First-principles data

We ran LAK on r2SCAN geometries on an In atom (bonded to 4 O; 3.14 Å from the defect) at an O vacancy holding one H (charge +1; as H on metal; the missing O was bonded to 2 In and 2 Ga; nearest metals Ga at 1.8 Å, In at 2.1 Å, Ga at 2.3 Å, In at 2.5 Å and In at 3.6 Å) in amorphous InGaZnO4 cooled from the melt at 270 K/ps (remark: such values missed their lab check, which had only other elements; a learned potential made the glass) and found that its indium-115 quadrupolar coupling C_Q is 166 MHz.
When an In atom (bonded to 5 O; to 6 O without the defect; 2.56 Å from the defect) at an O vacancy (charge 0; the missing O was bonded to 4 In; nearest metals In at 1.9 Å, In at 2.2 Å, In at 2.6 Å, In at 2.7 Å and Zn at 3.2 Å) in non-crystalline In–Ga–Zn oxide with [In]:[Ga]:[Zn] = 2:1:1 is calculated with r²SCAN (remark: such values missed their lab check, which had only other elements; a learned potential made the glass), the indium-115 quadrupolar coupling C_Q is -84 MHz and the quadrupole asymmetry parameter η is 0.76.
We ran LAK on r2SCAN geometries on an In atom (bonded to 6 O; 3.71 Å from the defect) at an O vacancy holding one H (charge -1; as H on metal; the missing O was bonded to 3 In and 1 Zn; nearest metals In at 1.9 Å, In at 2.2 Å, In at 2.2 Å, In at 2.4 Å and Zn at 2.9 Å) in non-crystalline In–Ga–Zn oxide with [In]:[Ga]:[Zn] = 4:2:3 (remark: such values missed their lab check, which had only other elements; a learned potential made the glass; it may ionize in a larger cell; metals trap two of the electrons, and in HSE06 such forms are almost never as stable as charge +1) and found that its indium-115 quadrupolar coupling C_Q is 62 MHz.
We ran LAK on r2SCAN geometries on an In atom (bonded to 6 O; 2.25 Å from the defect) at an O vacancy holding one H (charge -1; as H on metal; the missing O was bonded to 1 In, 2 Ga and 1 Zn; nearest metals Ga at 1.8 Å, In at 2.0 Å, In at 2.2 Å, Zn at 2.5 Å and In at 3.2 Å) in non-crystalline In–Ga–Zn oxide with [In]:[Ga]:[Zn] = 1:2:1 (remark: such values missed their lab check, which had only other elements; a learned potential made the glass; the structure isn't a minimum in HSE06; metals trap two of the electrons, and in HSE06 such forms are almost never as stable as charge +1) and found that its indium-115 quadrupolar coupling C_Q is -131 MHz.
When an In atom (bonded to 4 O; 3.15 Å from the defect) at an O vacancy (charge 0; the missing O was bonded to 3 In and 1 Ga; nearest metals Ga at 1.7 Å, In at 2.0 Å, In at 2.5 Å, In at 2.7 Å and In at 3.2 Å) in amorphous In-Ga oxide (In:Ga = 1:1) is calculated with r²SCAN (remark: such values missed their lab check, which had only other elements; a learned potential made the glass; it may ionize in a larger cell), the indium-115 quadrupolar coupling C_Q is 274 MHz and the quadrupole asymmetry parameter η is 0.65.
We ran r²SCAN on an In atom (bonded to 4 O; to 5 O without the defect; 2.26 Å from the defect) at an O vacancy (charge 0; the missing O was bonded to 3 In; nearest metals In at 1.8 Å, In at 2.2 Å, In at 2.3 Å, In at 2.8 Å and Ga at 3.8 Å) in non-crystalline In-Ga oxide of metal composition In:Ga = 3:1 (remark: such values missed their lab check, which had only other elements; a learned potential made the glass) and found that its indium-115 quadrupolar coupling C_Q is 238 MHz and its quadrupole asymmetry parameter η is 0.30.
We ran HSE06 on r2SCAN geometries on an In atom (bonded to 5 O at 2.08 to 2.21 Å) in non-crystalline In-Ga oxide of metal composition In:Ga = 2:1 (defect-free, quenched sample 1) (remark: such values missed their lab check, which had only other elements; a learned potential made the glass) and found that its indium-115 quadrupolar coupling C_Q is 241 MHz.
When an In atom (bonded to 5 O; 3.52 Å from the defect) at an O vacancy (charge 0; the missing O was bonded to 1 In and 2 Zn; nearest metals In at 1.7 Å, Zn at 1.7 Å, Zn at 2.6 Å, In at 3.5 Å and In at 3.6 Å) in non-crystalline In-Zn oxide of metal composition In:Zn = 5:1 is calculated with r²SCAN (remark: such values missed their lab check, which had only other elements; a learned potential made the glass), the indium-115 quadrupolar coupling C_Q is 196 MHz and the quadrupole asymmetry parameter η is 0.87.
We ran HSE06 on r2SCAN geometries on an In atom (bonded to 6 O at 2.13 to 2.25 Å) in amorphous In-Zn oxide (In:Zn = 2:1) (defect-free, quenched sample 2) (remark: such values missed their lab check, which had only other elements; a learned potential made the glass) and found that its indium-115 quadrupolar coupling C_Q is 167 MHz.
When an In atom (bonded to 6 O at 2.06 to 2.45 Å) in non-crystalline In–Ga–Zn oxide with [In]:[Ga]:[Zn] = 3:1:1 (defect-free, quenched sample 1) is calculated with LAK on r2SCAN geometries (remark: such values missed their lab check, which had only other elements; a learned potential made the glass), the indium-115 quadrupolar coupling C_Q is 62 MHz.
When an In atom (bonded to 5 O at 2.04 to 2.29 Å) in non-crystalline In–Ga–Zn oxide with [In]:[Ga]:[Zn] = 3:1:2 (defect-free, quenched sample 2) is calculated with HSE06 on r2SCAN geometries (remark: such values missed their lab check, which had only other elements; a learned potential made the glass), the indium-115 quadrupolar coupling C_Q is 223 MHz.
When an In atom (bonded to 6 O; 2.47 Å from the defect) at interstitial H (charge -1; as a hydroxyl; nearest metals Zn at 2.3 Å, In at 2.5 Å, In at 2.6 Å, In at 2.8 Å and In at 2.8 Å) in non-crystalline In-Zn oxide of metal composition In:Zn = 1:1 is calculated with r²SCAN (remark: such values missed their lab check, which had only other elements; a learned potential made the glass; metals trap two of the electrons, and in HSE06 such forms are almost never as stable as charge +1; includes a lasting rearrangement of the glass; the sign means little, as η is near 1), the indium-115 quadrupolar coupling C_Q is 156 MHz and the quadrupole asymmetry parameter η is 0.93.
When an In atom (bonded to 6 O at 2.09 to 2.29 Å) in non-crystalline In–Ga–Zn oxide with [In]:[Ga]:[Zn] = 1:4:1 (defect-free, quenched sample 2) is calculated with r²SCAN (remark: such values missed their lab check, which had only other elements; a learned potential made the glass), the indium-115 quadrupolar coupling C_Q is -182 MHz and the quadrupole asymmetry parameter η is 0.73.
We ran HSE06 on r2SCAN geometries on an In atom (bonded to 4 O; 3.52 Å from the defect) at an O vacancy (charge 0; the missing O was bonded to 3 In; nearest metals In at 1.8 Å, In at 1.8 Å, In at 3.0 Å, In at 3.2 Å and In at 3.5 Å) in non-crystalline In–Ga–Zn oxide with [In]:[Ga]:[Zn] = 10:1:1 (remark: such values missed their lab check, which had only other elements; a learned potential made the glass) and found that its indium-115 quadrupolar coupling C_Q is 180 MHz.
When an In atom (bonded to 5 O; 3.99 Å from the defect) (the higher in coupling of 2 such) at an O vacancy (charge +2; the missing O was bonded to 2 In, 1 Ga and 1 Zn; nearest metals Ga at 2.1 Å, In at 2.3 Å, Zn at 2.5 Å, In at 2.7 Å and Ga at 3.6 Å) in non-crystalline In–Ga–Zn oxide with [In]:[Ga]:[Zn] = 1:3:2 is calculated with HSE06 on r2SCAN geometries (remark: such values missed their lab check, which had only other elements; a learned potential made the glass; includes a lasting rearrangement of the glass), the indium-115 quadrupolar coupling C_Q is 367 MHz.
We ran LAK on r2SCAN geometries on an In atom (bonded to 5 O; to 6 O without the defect; 2.49 Å from the defect) at an O vacancy holding one H (charge +1; as H on metal; the missing O was bonded to 3 In and 1 Zn; nearest metals In at 1.9 Å, In at 2.5 Å, In at 2.5 Å, Zn at 2.6 Å and In at 3.3 Å) in non-crystalline In–Ga–Zn oxide with [In]:[Ga]:[Zn] = 5:1:3 (remark: such values missed their lab check, which had only other elements; a learned potential made the glass; includes a lasting rearrangement of the glass) and found that its indium-115 quadrupolar coupling C_Q is 225 MHz.
We ran r²SCAN on an In atom (neighbours O at 2.14, 2.14, 2.18, 2.34, 2.59 and 2.60 Å; H at 1.90 Å; nearest metal In at 3.09 Å; 1.9 Å from the defect) at an O vacancy holding one H (charge +1; as H on metal; the missing O was bonded to 4 In; nearest metals In at 2.1 Å, In at 2.2 Å, In at 2.3 Å, Ga at 3.3 Å and In at 3.6 Å) in non-crystalline In-Ga oxide of metal composition In:Ga = 1:2 (remark: such values missed their lab check, which had only other elements; a learned potential made the glass) and found that its indium-115 quadrupolar coupling C_Q is 232 MHz and its quadrupole asymmetry parameter η is 0.74.
When an In atom (bonded to 5 O; 3.55 Å from the defect) at interstitial H (charge -1; as a hydroxyl; nearest metals Zn at 2.3 Å, In at 2.5 Å, In at 2.6 Å, In at 2.6 Å and In at 2.8 Å) in amorphous In-Ga-Zn oxide (In:Ga:Zn = 4:1:1) is calculated with LAK on r2SCAN geometries (remark: such values missed their lab check, which had only other elements; a learned potential made the glass; it may ionize in a larger cell; metals trap two of the electrons, and in HSE06 such forms are almost never as stable as charge +1), the indium-115 quadrupolar coupling C_Q is -224 MHz.
We ran r²SCAN on an In atom (bonded to 6 O; 3.51 Å from the defect) at interstitial H (charge -1; as H on metal; nearest metals In at 2.0 Å, In at 2.1 Å, Zn at 2.4 Å, Zn at 2.6 Å and Zn at 2.7 Å) in non-crystalline In-Zn oxide of metal composition In:Zn = 1:3 (remark: such values missed their lab check, which had only other elements; a learned potential made the glass; usually not the lowest form at this charge) and found that its indium-115 quadrupolar coupling C_Q is 154 MHz and its quadrupole asymmetry parameter η is 0.84.
When an In atom (bonded to 6 O; 3.39 Å from the defect) at an O vacancy (charge 0; the missing O was bonded to 1 In, 1 Ga and 2 Zn; nearest metals Ga at 1.7 Å, Zn at 1.7 Å, In at 1.8 Å, Zn at 2.3 Å and In at 3.4 Å) in amorphous In-Ga-Zn oxide (In:Ga:Zn = 1:1:2) is calculated with LAK on r2SCAN geometries (remark: such values missed their lab check, which had only other elements; a learned potential made the glass), the indium-115 quadrupolar coupling C_Q is 358 MHz.
We ran r²SCAN on an In atom (bonded to 5 O; 3.61 Å from the defect) at an O vacancy (charge 0; the missing O was bonded to 3 In; nearest metals In at 1.5 Å, In at 2.0 Å, In at 2.3 Å, In at 3.4 Å and In at 3.6 Å) in amorphous In2O3 (remark: such values missed their lab check, which had only other elements; a learned potential made the glass; it may ionize in a larger cell) and found that its indium-115 quadrupolar coupling C_Q is -224 MHz and its quadrupole asymmetry parameter η is 0.75.
When an In atom (bonded to 5 O; 3.87 Å from the defect) at an O vacancy (charge 0; the missing O was bonded to 4 Ga; nearest metals Ga at 1.3 Å, Ga at 1.6 Å, Ga at 2.3 Å, Ga at 2.3 Å and Ga at 3.4 Å) in amorphous In-Ga oxide (In:Ga = 1:5) is calculated with HSE06 on r2SCAN geometries (remark: such values missed their lab check, which had only other elements; a learned potential made the glass), the indium-115 quadrupolar coupling C_Q is 449 MHz.
We ran r²SCAN on an In atom (bonded to 6 O; 2.49 Å from the defect) at interstitial H (charge -1; as a hydroxyl; nearest metals Zn at 2.3 Å, Zn at 2.4 Å, Zn at 2.5 Å, In at 2.5 Å and Zn at 2.7 Å) in non-crystalline In–Ga–Zn oxide with [In]:[Ga]:[Zn] = 2:1:3 (remark: such values missed their lab check, which had only other elements; a learned potential made the glass; it may ionize in a larger cell; metals trap two of the electrons, and in HSE06 such forms are almost never as stable as charge +1; includes a lasting rearrangement of the glass) and found that its indium-115 quadrupolar coupling C_Q is -154 MHz and its quadrupole asymmetry parameter η is 0.34.